Simulation summary

compound; symmetry; system; method; remark; result; measured
15R-SiC; R3m, No. 160; at 20 GPa; r²SCAN; -; static permittivity 9.6; SiC (15R, R3m) at ambient pressure: static permittivity 9.7 (in the basal plane)
Cr3MoRu2; R-3m, No. 166; -; PBEsol; -; energy of formation 0.14 eV per atom; -
Ag2HgSnS4; I-42m, No. 121; +0.5% uniaxial strain along [001]; r2SCAN+SOC; -; volume 24.7 Å³ per atom; -
BeTe; F-43m; -; PBEsol; -; energy of formation -0.35 eV per atom; -
Sc6Sn2SiTe3; C2/m, No. 12; at 1.5 GPa; AM05; -; density of states within about 0.4 eV of the Fermi level 0.341 states/eV per atom; -
ordered HfZr0.5Ti0.5N; Amm2, No. 38; -; r2SCAN+D3(BJ); -; energy of formation -1.40 eV per atom; -
Pb3CdTe4; Pmmm, No. 47; -2% biaxial strain in the (001) plane; r²SCAN; -; volume 32.3 Å³ per atom; -
NiPtH6; R-3, No. 148; -; PBEsol; without LO-TO splitting; top optical phonon 1996 cm⁻¹; -